Crystal & Symmetry & Functional & Energy relative to the composition-weighted average of ZnGeN$_{2}$ and ZnSiN$_{2}$ in their Pna21 forms [meV per atom] \\
\hline
Zn$_{4}$Si$_{3}$GeN$_{8}$ & P1 & DFT-LDA & 3.557 \\